Computed values

Q: What does HSE06 hybrid DFT give for an isolated sheet of GST124 (GeSb2Te4) (space group R3m) (1 layer)?
A: The calculated energy gap is 0.67 eV.

Task: estimate the GGA-PBEsol result for IrO2 (space group P42/mnm).
Answer: density of states within about 0.2 eV of the Fermi energy 0.468 states/eV per atom